Calculated properties

Q: What does r2SCAN with HSE06 band edges give for a vacancy on the K sublattice (VK) in K3Ge(OH)S3·H2O [P-1] (atomic position 2i: 0.25, 0.74, 0.44) (remark: further charges may be stable)?
A: The (0/-) acceptor level above the valence band is 1.14 eV and the (0/-) acceptor level below the conduction band is 3.14 eV.

Task: estimate the r2SCAN with HSE06 band edges result for interstitial Si in Ba2Si [Pnma] (remark: further charges may be stable).
Answer: unpaired-electron count n_unp at a net charge of +2 0.00 and unpaired-electron count n_unp at a net charge of +1 1

Q: What does HSE give for a substitutionally disordered alloy of MgTi0.75Ge0.25O3 [R-3]?
A: The calculated bandgap is 5.2 eV.

Task: estimate the r²SCAN result for the (110) surface of Zr(AsO4)F [C2/m] (F-terminated, with O beneath).
Answer: surface energy 0.6 J/m²